Compound  Functional  O-H distance in the transition state (breaking bond) [Å]  Magnitude of the transition state's imaginary frequency (rigid slab) [cm-1]  Net Bader charge on the adsorbate in the transition state [e]  Zero-point correction to the forward barrier [eV]
dissociation of adsorbed RuO(OH) into adsorbed RuO2 and H on Ru(10-15)  rev-vdW-DF2  1.39  1340  -0.97  -0.20